First-principles data

SiO2 on Si(001) under 1.5% biaxial tension, O atom (bonded to 1 Si at 1.53 Å; 0.0 Å from the defect's centre; 5.5 Å into the amorphous SiO2 from the interface) at an O dangling bond (backed by one Si) (charge -1; 5.5 Å into the amorphous SiO2 from the interface) in a stack | r²SCAN ΔSCF on HSE06 geometries (remark: atoms' shifts narrowly missed their lab check; one small model of the interface) | EB(O 1s, with defect) − EB(O 1s, same atom without defect) -5.09 eV
the gas-phase dissociative electron attachment e⁻ + HfCl2(NH3) → HfCl(NH3) + Cl⁻ | ωB97M-V//ωB97X-D3(BJ) (remark: not checked against measurements; spin-contaminated) | thermochemical threshold Eth(0 K) 1.37 eV
W single atom + 2 V_S (adjacent, both top layer) in free-standing 1H-MoS2 monolayer, at the transition state for passing through | r²SCAN+rVV10 | sheet deformation energy 4.21 eV
substrate-free ultrathin film of anatase-type TiO2 (parent space group I41/amd, (001) orientation, 8 cation layers), bare | r²SCAN+rVV10 (remark: not checked against measurements) | tensile (+) or compressive (−) surface stress along the cell's 3.77 Å axis -1.38 N/m | surface stress component perpendicular to the 3.77 Å axis (positive in tension) 6.77 N/m | magnitude of the shear component of the surface stress along the 3.77 Å axis 0.01 N/m
gas-phase reaction P(NEtMe)3 → P(NEtMe)2 + NEtMe | r²SCAN-D4//PBE0-D3(BJ) (remark: not checked against measurements) | BDE at 298 K 252.3 kJ/mol
CuAu-I ordered In0.5Ga0.5As (P-4m2), migration of the Cr interstitial, an ordered alloy, path: the lowest for long-range travel within one plane, charge +1 | r2SCAN meta-GGA (remark: a rival form or path lies close; not checked against measurements) | lowest eigenvalue of the saddle-point elastic dipole tensor relative to the orientation-averaged ground state (positive for lattice expansion) 0.6 eV | intermediate principal value of the saddle-point elastic dipole tensor relative to the orientation-averaged ground state (positive = expansive) 1.5 eV | max. principal value of the migration dipole tensor, transition state minus orientational average of the ground state (> 0 for expansion) 4.0 eV
Ti at the Cu Σ3 (111)[1-10] symmetric tilt GB (fcc), one solute atom per 0.66 nm² | GGA-PBEsol (remark: only its sign in r2SCAN was checked against measurements) | Rice-Wang change in work of separation per solute atom, solute at its most stable site on either fracture surface (negative if embrittling) -0.05 eV
a-InGaZnO (In:Ga:Zn = 1:1:4), O atom (neighbours Zn at 1.96 Å (which has 4 O), Zn at 2.01 Å (4 O), In at 2.10 Å (5 O), In at 2.23 Å (5 O); 2.5 Å from the defect) at interstitial H (charge 0; as H on metal; nearest metals Zn at 1.8 Å, Zn at 2.0 Å, In at 2.4 Å, Zn at 2.6 Å and In at 3.0 Å) | r2SCAN meta-GGA (remark: a learned potential made the glass; the structure isn't a minimum in HSE06; this form is never the stable one in HSE06) | s contribution to the local spin moment in the PAW sphere 0.003 electrons | p component of the local spin magnetization in the PAW sphere 0.058 electrons